Crystal  Symmetry  System  Theory  Result
PtTa2Te6 (platinum tantalum telluride)  C2/m  -  LDA  density of states within about 0.4 eV of the Fermi level 0.301 states/eV per atom
TaW3S2Se6  Pm  -  r²SCAN+rVV10  density of states within about 0.4 eV of the Fermi level 0.242 states/eV per atom
infinite-layer SrCuO2  -  vanadium atom occupying a Sr lattice site, 1 in 8  r²SCAN  density of states within about 0.4 eV of the Fermi level 0.219 states/eV per atom; spin polarisation near the Fermi level 21.74 %; net spin moment of the cell 1.86 μB; largest spin moment on one atom 1.737 μB
ordered CuSe0.5S0.5  P21  -  SOGGA  density of states within about 0.4 eV of the Fermi level 0.209 states/eV per atom
Cu-Co-Sn compound CuCo2Sn2  P2/c  Pt(Co) defect (11-fold site), 1 in 12  r²SCAN  density of states within about 0.4 eV of the Fermi level 0.500 states/eV per atom; spin polarisation near the Fermi level -12.19 %; net spin moment of the cell 6.249 μB; largest spin moment on one atom 1.010 μB
Ag-Cu-In compound Ag12CuIn3  P4/mmm  neutral O(i) defect, 32-atom cell  HSE06  density of states within about 0.4 eV of the Fermi level 0.257 states/eV per atom
Cr5MnSi2 (chromium manganese silicide)  P-4m2  -  rSCAN  density of states within about 0.4 eV of the Fermi level 0.733 states/eV per atom
4Hb-TaS2  P63/mmc  Ge substituting for Ta (site 1 of 2), 1 in 12  rVV10  density of states within about 0.4 eV of the Fermi level 0.498 states/eV per atom
ordered PtS0.75Se0.75Te0.5  P1  -  vdW-DF  density of states within about 0.4 eV of the Fermi level 0.292 states/eV per atom
zinc (Zn)  R-3m  -  r²SCAN  density of states within about 0.4 eV of the Fermi level 0.244 states/eV per atom
beta-Ti3Au  Pm-3n  In(Ti) defect, 1 in 24  HSE12s  density of states within about 0.4 eV of the Fermi level 0.711 states/eV per atom
Pd5InSb (palladium indium antimonide)  P4/mmm  Co(Pd) defect (12-fold site), 1 in 20  PBEsol  density of states within about 0.4 eV of the Fermi level 0.362 states/eV per atom; spin polarisation near the Fermi level -34.66 %; net spin moment of the cell 0.970 μB; largest spin moment on one atom 1.371 μB
Y4ScS5 (yttrium scandium sulfide)  I4/mmm  -  HSE06  density of states within about 0.4 eV of the Fermi level 0.416 states/eV per atom
Hf-V-Mn compound HfVMn4  F-43m  -  LDA  density of states within about 0.4 eV of the Fermi level 1.598 states/eV per atom; spin polarisation near the Fermi level 10.59 %; largest spin moment on one atom 0.630 μB
Sr-Zn-Ga compound Sr3Zn8Ga3  P-1  -  r²SCAN+rVV10  density of states within about 0.4 eV of the Fermi level 0.381 states/eV per atom
antiperovskite Sc3InN  Pm-3m  Pd substituting for In, 25% Pd  r²SCAN  density of states within about 0.4 eV of the Fermi level 0.450 states/eV per atom
VW4Ge2Si8  Fmm2  -  r²SCAN  density of states within about 0.4 eV of the Fermi level 0.229 states/eV per atom
La8Ge3Se5  R-3m  -  r²SCAN+D3(BJ)  density of states within about 0.4 eV of the Fermi level 0.285 states/eV per atom
V-Pd compound V2Pd  Fd-3m  neutral Va(Pd) defect, 24-atom cell  HSE06  density of states within about 0.4 eV of the Fermi level 0.690 states/eV per atom
Ru-Ni-Zn compound RuNi6Zn  P4/mmm  -  SCAN+rVV10  density of states within about 0.4 eV of the Fermi level 1.275 states/eV per atom
1T-TiSe2  P-3m1  Co substituting for Ti, 1 in 9  r²SCAN+rVV10  density of states within about 0.4 eV of the Fermi level 0.240 states/eV per atom
Y8Ge5Te  I-4  -  TM  density of states within about 0.4 eV of the Fermi level 0.685 states/eV per atom
rock salt hafnium mononitride  Fm-3m  Mg(Hf) defect, 1 in 27  rev-vdW-DF2  density of states within about 0.4 eV of the Fermi level 0.268 states/eV per atom
Cr-Rh-Sn compound CrRh2Sn  P4/mmm  -  N12  density of states within about 0.4 eV of the Fermi level 0.781 states/eV per atom; spin polarisation near the Fermi level 52.64 %; largest spin moment on one atom 3.003 μB